First-principles data

- trigonal platinum ditelluride (P-3m1): rev-vdW-DF2 density of states within about 0.2 eV of the Fermi energy 0.431 states/eV per atom, average electron speed at the Fermi level 5.671 10⁵ m/s
- BaGa2H2 (P-3m1): SCAN density of states within about 0.2 eV of the Fermi energy 0.053 states/eV per atom
- hexagonal HgAl5 (P-6m2): GGA-PBEsol density of states within about 0.2 eV of the Fermi energy 0.419 states/eV per atom
- orthorhombic HfZrMo2N4 (Pmm2), at the lattice parameters of HfZrTi2N4: GGA-PBE density of states within about 0.2 eV of the Fermi energy 0.561 states/eV per atom
- MoH (P42/mmc): GGA-PBEsol density of states within about 0.2 eV of the Fermi energy 0.537 states/eV per atom, average electron speed at the Fermi level 5.065 10⁵ m/s
- molybdenum ditelluride, two-dimensional (2D) nanosheet: DFT-LDA (remark: doubtful) density of states within about 0.2 eV of the Fermi energy 0.239 states/eV per atom
- hexagonal HfMoN2 (P-6m2), +1.6% [1-100] uniaxial strain: GGA-PBE density of states within about 0.2 eV of the Fermi energy 0.444 states/eV per atom
- titanium mononitride: GGA-PBEsol density of states within about 0.2 eV of the Fermi energy 0.398 states/eV per atom, average electron speed at the Fermi level 7.427 10⁵ m/s, Voigt–Reuss–Hill shear modulus 198.3 GPa, Hill-averaged Young's modulus 488.5 GPa, elastic modulus C11 644.3 GPa, elastic modulus C12 133.3 GPa [measured: shear modulus 210 GPa (polycrystal, 298 K), Young's modulus 450 GPa (298 K), C11 625 GPa (cubic), C12 165 GPa (cubic)]
- hexagonal CuIn2GeO6 (P-6m2): r²SCAN (remark: doubtful) density of states within about 0.2 eV of the Fermi energy 0.098 states/eV per atom, DOS spin polarization near EF -38.24 %
- B2 ScRu (Pm-3m), -2.4% [001] uniaxial strain: GGA-PBE density of states within about 0.2 eV of the Fermi energy 0.944 states/eV per atom, average electron speed at the Fermi level 5.003 10⁵ m/s, strain energy per atom 6.179 meV atom⁻¹, uniaxial stress (tension positive) -4.991 GPa
- tetragonal Ga3N2Sb (I-4m2): GGA-PBEsol density of states within about 0.2 eV of the Fermi energy 0.372 states/eV per atom
- BaCu3Ga4 (P4/mmm), +0.5% biaxial strain in the (001) plane: WC density of states within about 0.2 eV of the Fermi energy 0.442 states/eV per atom
- hexagonal dicobalt silicide (P63/mmc): GGA-PBE density of states within about 0.2 eV of the Fermi energy 0.820 states/eV per atom
- Pt2SiGe (Pmc21), +1.5% uniaxial strain along [100]: GGA-PBEsol density of states within about 0.2 eV of the Fermi energy 0.233 states/eV per atom
- Pd3Au3Sn2 (Pmm2), on the lattice of Pd3Cu3Sn2: GGA-PBE density of states within about 0.2 eV of the Fermi energy 0.359 states/eV per atom
- Bi2TlAlO6 (P4/mmm): LAK (remark: doubtful) density of states within about 0.2 eV of the Fermi energy 0.088 states/eV per atom
- orthorhombic Nb2CrN3 (Immm): GGA-PBE density of states within about 0.2 eV of the Fermi energy 0.523 states/eV per atom, DOS spin polarization near EF 38.30 %, largest single-site spin moment (m_max) 2.556 μ_B
- Pd3Ga2Sb2 (C2/m): GGA-PBE density of states within about 0.2 eV of the Fermi energy 0.402 states/eV per atom
- hexagonal Pd6Ge2Si (P-6): revPBE density of states within about 0.2 eV of the Fermi energy 0.219 states/eV per atom
- trigonal HfSiCSn (P3m1): LAK (remark: doubtful: the cell's symmetry or starting geometry may have kept it from a lower structure) density of states within about 0.2 eV of the Fermi energy 0.525 states/eV per atom
- TaNb2C3 (P-6m2), on the lattice of TaNb2N3: GGA-PBE density of states within about 0.2 eV of the Fermi energy 0.743 states/eV per atom, Voigt–Reuss–Hill shear modulus 134.0 GPa, Hill-averaged Young's modulus 356.2 GPa, elastic modulus C11 576.0 GPa, elastic modulus C12 245.4 GPa, elastic modulus C13 176.3 GPa
- AlGaNAs (Cm): PBEsol+D3(BJ) density of states within about 0.2 eV of the Fermi energy 0.135 states/eV per atom
- monoclinic Ag3AuCu2Sn2 (Pm), ε_biax = -1.5% in the (010) plane: GGA-PBEsol density of states within about 0.2 eV of the Fermi energy 0.272 states/eV per atom, average in-plane stress (σxx + σyy)/2 (tensile > 0) -1.284 GPa
- tetragonal Ta2PbSiGe4 (P-42m), ε_biax = +1% in the (001) plane: r²SCAN density of states within about 0.2 eV of the Fermi energy 0.637 states/eV per atom
- B2 VRu, ε_biax = +2% in the (001) plane: DFT-LDA density of states within about 0.2 eV of the Fermi energy 1.551 states/eV per atom, average electron speed at the Fermi level 3.058 10⁵ m/s, strain energy per atom 9.811 meV atom⁻¹, average in-plane stress (σxx + σyy)/2 (tensile > 0) 5.663 GPa
- Ga2NAs (P3m1): revPBE density of states within about 0.2 eV of the Fermi energy 0.146 states/eV per atom
- rhombohedral AuAg3 (R-3m): GGA-PBEsol density of states within about 0.2 eV of the Fermi energy 0.267 states/eV per atom, average electron speed at the Fermi level 13.34 10⁵ m/s
- orthorhombic Sn2CGe (Pmm2), at 4.5 GPa: DFT-LDA density of states within about 0.2 eV of the Fermi energy 0.263 states/eV per atom, average electron speed at the Fermi level 8.427 10⁵ m/s
- trigonal WAlN2 (P3m1), ε_biax = +1.2% in the (0001) plane: GGA-PBE density of states within about 0.2 eV of the Fermi energy 0.694 states/eV per atom, average electron speed at the Fermi level 2.397 10⁵ m/s
- Mn3Ni2AgP3 (Amm2), -1.6% biaxial strain in the (001) plane: RPBE density of states within about 0.2 eV of the Fermi energy 0.614 states/eV per atom, DOS spin polarization near EF -27.02 %, largest single-site spin moment (m_max) 2.229 μ_B
- FeB-type HfSi (Pnma), -3% biaxial strain in the (001) plane: rev-vdW-DF2 density of states within about 0.2 eV of the Fermi energy 0.244 states/eV per atom
- trigonal Au3In4Sn2 (P-3m1), P-3m1 ordering, 67% unlike pairs: DFT-LDA density of states within about 0.2 eV of the Fermi energy 0.362 states/eV per atom